Calculated properties

## hydroxylated monoclinic ZrO2(-111), with 4.5 bridging OH per nm², surface Zr atom (bonded to 6 O, and to O of the adsorbate; 1.3 Å below the adsorbate-free surface's top heavy atom) beside reacted H2O2 (split into HO2 (on Zr) and H (on O)), coverage 0.75 per nm²
r²SCAN ΔSCF on r²SCAN+rVV10 geometries results
remark: its lab check passed, but had no case like this; its calibration, in a metal, may not carry over; other products may be lower; less sure for a transition metal in a compound
Zr 3d5/2 XPS binding energy referred to the vacuum level of the surface before adsorption and calibrated to a single measured peak: 186.55 eV